Simulation summary

Sc8C3O (R-3m) was studied in r2SCAN, where its lattice constant a equals 6.584 Å and its lattice constant c equals 16.28 Å. Within r2SCAN+rVV10, Al_Mo (site 4 of 4) in Mo4Se3Te5 (Pm) (with 25% aluminum) is found to have a lattice constant a of 6.222 Å, a lattice constant b of 3.487 Å, a lattice constant c of 14.05 Å, a mean distance from the doped site to its 6 nearest neighbours of 2.678 Å and a change in volume per atom of 6.487 %. Within r2SCAN, Cr_Ag in AgAlO2 (silver aluminium oxide) (P63/mmc) (1 of 8 replaced) is found to have a lattice constant a of 2.879 Å, a lattice constant c of 12.23 Å, a mean distance from the doped site to its 2 nearest neighbours of 2.033 Å and a change in volume per atom of -0.338 %. Ga2AlAs3 (Cc) was studied in r2SCAN, where its lattice constant a equals 12.00 Å, its lattice constant b equals 6.921 Å and its lattice constant c equals 7.709 Å. Al_Co in Sr3CoPtO6 (R-3c) (1 of 4 replaced) was studied in r2SCAN, where its lattice constant a equals 9.576 Å, its lattice constant c equals 11.23 Å, its mean distance from the doped site to its 6 nearest neighbours equals 1.988 Å and its change in volume per atom equals -0.169 %. Within r2SCAN, BaZn2Sb2 (P4/nmm) is found to have a lattice constant a of 5.111 Å, a lattice constant c of 10.17 Å, a density of 6.395 g/cm³, a mean distance to the nearest neighbour of 2.930 Å and a shortest distance between two atoms of 2.709 Å. Within r2SCAN, Bi_Sn (site 1 of 3) in CdSn5Te6 (C2/m) (1 of 15 replaced) is found to have a lattice constant a of 7.774 Å, a lattice constant b of 13.39 Å, a lattice constant c of 7.755 Å, a mean distance from the doped site to its 6 nearest neighbours of 3.184 Å and a change in volume per atom of 0.506 %. Within HSE06, Pb7SnS6Se2 (P-1) is found to have a lattice constant a of 4.245 Å, a lattice constant b of 7.348 Å and a lattice constant c of 14.70 Å. Within PBEsol, a (110) thin film of ScCuSe2 (slab thickness of about 11 Å, surface indexed in the ordered cell) is found to have a lattice constant a of 6.596 Å, a lattice constant b of 7.284 Å, a mean distance to the nearest neighbour of 2.408 Å and a height between the outermost atoms of 10.41 Å. Within r2SCAN, Sn_Al in AgCdAlTe3 (Cm) (1 of 6 replaced) is found to have a lattice constant a of 14.92 Å, a lattice constant b of 4.544 Å, a lattice constant c of 6.445 Å, a mean distance from the doped site to its 4 nearest neighbours of 2.914 Å and a change in volume per atom of 1.825 %. Mg2Pt9Sn (P4/mmm) was studied in r2SCAN, where its lattice constant a equals 3.953 Å and its lattice constant c equals 11.92 Å. Within HSE06, LuGe2TaO8 (I-4) is found to have a lattice constant a of 4.841 Å and a lattice constant c of 10.61 Å. Within r2SCAN+rVV10, Cr_Mo in molybdic anhydride-II (P21/m) (1 of 8 replaced) is found to have a lattice constant a of 3.921 Å, a lattice constant b of 3.639 Å, a lattice constant c of 7.051 Å, a mean distance from the doped site to its 4 nearest neighbours of 1.714 Å and a change in volume per atom of -0.962 %. Ca substituting for Ba in BaSr2O3 (Immm) (20% Ca) was studied in HSE06, where its lattice constant a equals 3.701 Å, its lattice constant b equals 5.236 Å, its lattice constant c equals 11.13 Å, its mean distance from the doped site to its 6 nearest neighbours equals 2.524 Å and its change in volume per atom equals -2.611 %. Within r2SCAN, Cu2Si (P4/nmm) is found to have a lattice constant a of 3.616 Å, a lattice constant c of 5.818 Å, a density of 6.774 g/cm³, a mean distance to the nearest neighbour of 2.373 Å and a mean distance from Si to its 9 nearest neighbours of 2.493 Å. Within r2SCAN+rVV10, Zn_Bi (site 3 of 3) in Bi3InS6 (Cm) (1 of 9 replaced) is found to have a lattice constant a of 6.795 Å, a lattice constant b of 3.917 Å, a lattice constant c of 18.70 Å, a mean distance from the doped site to its 6 nearest neighbours of 2.990 Å and a change in volume per atom of -1.908 %. Ba_Sr in SrMgPtGa2 (C2) (1 of 5 replaced) was studied in r2SCAN, where its lattice constant a equals 6.258 Å, its lattice constant b equals 11.04 Å, its lattice constant c equals 4.406 Å, its mean distance from the doped site to its 16 nearest neighbours equals 3.470 Å and its change in volume per atom equals 1.270 %. Pt8Au (I4/mmm) was studied in r2SCAN, where its lattice constant a equals 8.388 Å and its lattice constant c equals 3.970 Å. Within r2SCAN+D3(BJ), Sc_Ta (next to 3 S and 3 Se) in Hf2Ta2SSe7 (P3m1) (1 of 6 replaced) is found to have a lattice constant a of 3.638 Å, a lattice constant c of 24.62 Å, a mean distance from the doped site to its 6 nearest neighbours of 2.640 Å and a change in volume per atom of 1.321 %. Within r2SCAN, Ba_Cs in Cs2AgCuBr6 (I4/mmm) (with 25% barium) is found to have a lattice constant a of 7.499 Å, a lattice constant c of 10.85 Å, a mean distance from the doped site to its 12 nearest neighbours of 3.682 Å and a change in volume per atom of -5.028 %. Within r2SCAN, Sn6Ge5Si (P3m1) is found to have a lattice constant a of 4.306 Å and a lattice constant c of 21.42 Å. Within r2SCAN, Pd2Au7 (P-31m) is found to have a lattice constant a of 5.011 Å, a lattice constant c of 7.017 Å, a density of 17.32 g/cm³, a mean distance to the nearest neighbour of 2.848 Å and a mean distance from Pd to its 12 nearest neighbours of 2.870 Å. P_Ge (site 1 of 2) in Si4CGe3 (P-4m2) (1 of 12 replaced) was studied in r2SCAN, where its lattice constant a equals 3.698 Å, its lattice constant c equals 10.49 Å, its mean distance from the doped site to its 4 nearest neighbours equals 2.303 Å and its change in volume per atom equals -0.997 %. Cl_Te (site 6 of 6) in Cd3HgZn2Te6 (P1) (1 of 18 replaced) was studied in r2SCAN, where its lattice constant a equals 4.502 Å, its lattice constant b equals 9.093 Å, its lattice constant c equals 10.20 Å, its mean distance from the doped site to its 4 nearest neighbours equals 2.949 Å and its change in volume per atom equals 0.455 %.